r2SCAN+rVV10 predicts that the band of the Ge-Si stretch of SiH2 bonded to C and Ge (one mode per cell) at the reacting site after the step SiH3CH3(g) → SiH2CH3* + H* (at neighbouring atoms of two dimers in one row (bare Ge and bare Ge)) on clean Si(001)-2×1 (2.4 nm² cell) (remark: not checked against measurements; this method's intensities are noisy on Si and Ge, and weak ones by twofold or more; the product may have lower forms) has an integrated IR absorption intensity per cell, polarised along the surface normal of 0.4 km/mol. PBEsol gives the band of the umbrella of CH3 bonded to Si (mixed with the rock of CH3 bonded to N; 2 modes per cell) at the reacting site after the step O-H* + SiMe2(NMe2)2 → O-SiMe2(NMe2)* + HNMe2 on α-cristobalite SiO2(101) with 4.9 single silanols per nm² (1.6 nm² cell) (remark: not checked against measurements; the product may have lower forms; rough, from few k-points) an in-plane IR intensity per cell (x + y) of 65 km/mol.